DFT results

one Bi adatom at the triangular-microfaceted B step of the Ir(111) surface was studied in RPBE, where its adatom energy at the step bottom relative to the terrace equals -0.457 eV. one Sb adatom at the triangular-microfaceted B step of the Au(111) surface was studied in RPBE, where its adatom energy at the step bottom relative to the terrace equals -0.319 eV. Within RPBE, a single Ta adatom at a densely packed step edge of Ni(100) (remark: the adatom is metastable, as it's lower once it enters or rearranges the surface) is found to have an adatom energy at the step bottom relative to the terrace of -0.602 eV. a single Ni adatom at a B step (with a triangular microfacet) of Al(111) was studied in r2SCAN+rVV10 (remark: the adatom is metastable, as it's lower once it enters or rearranges the surface), where its adatom energy at the step bottom relative to the terrace equals -1.110 eV. Within PBEsol, one Ag adatom at the triangular-microfaceted B step of the Rh(111) surface is found to have an adatom energy at the step bottom relative to the terrace of -0.584 eV. Within r2SCAN+rVV10, a single Ni adatom at a B step (with a triangular microfacet) of Ag(111) is found to have an adatom energy at the step bottom relative to the terrace of -0.666 eV. a single Bi adatom at an A step (with a square microfacet) of Zn(0001) was studied in PBEsol, where its adatom energy at the step bottom relative to the terrace equals -1.058 eV. a single Mn adatom at a close-packed step of V(110) was studied in RPBE (remark: functionals disagree on its spin), where its adatom energy at the step bottom relative to the terrace equals -0.437 eV. a single Au adatom at a densely packed step edge of W(110) was studied in r2SCAN+rVV10 (remark: the slab's magnetism may be an artefact), where its adatom energy at the step bottom relative to the terrace equals -0.356 eV.